Calculated properties

[DFT-PBEsol] rhombohedral CdZnSi2O6 (R3, no. 146), +1.5% (0001) biaxial strain (remark: doubtful): hole effective mass (harmonic mean over directions) = 2.152 m₀
[DFT-PBE] tantalum(IV) telluride, isolated sheet: electron work function = 4.42 eV
[DFT-r2SCAN] hexagonal tungsten monophosphide (P-6m2, no. 187), at 2.5 GPa: electronic DOS in a window of about ±0.2 eV centered on the Fermi energy = 0.360 states/eV per atom, average electron speed at the Fermi level = 7.033 10⁵ m/s
[PET-OMAD-S (machine-learned potential)] orthorhombic titanium tin sulfide TiSnS4 (Imma, no. 74), +1.5% biaxial strain in (100), no Poisson relaxation: strain energy per atom = 2.867 meV atom⁻¹, mean in-plane stress (negative in compression) = 1.409 GPa